First-principles data

magnesium palladium arsenide Mg6Pd5As (Immm) by DFT (r2SCAN) → imaginary part of the interband dielectric function at 0.5 eV 102, imaginary part of the interband dielectric function at 0.75 eV 62, imaginary part of the interband dielectric function at 1 eV 42, imaginary part of the interband dielectric function at 1.25 eV 29, imaginary part of the interband dielectric function at 1.5 eV 22, imaginary part of the interband dielectric function at 2 eV 16